First-principles data

We ran r2SCAN molecular dynamics on the recoil ejection of AlH from the surface of initially clean Al(111) with 3.6 H atoms added per nm² (individual trajectory after a 3.645 eV surface-normal kick toward the vacuum on AlH as a whole, linked to the slab by 6 Al–Al bonds, its Al located 1.61 Å below the uppermost atom, 0.83 nm² cell at 0 K) and found that its kinetic energy of the AlH along the normal (at 114.55 fs) is 0.32 eV.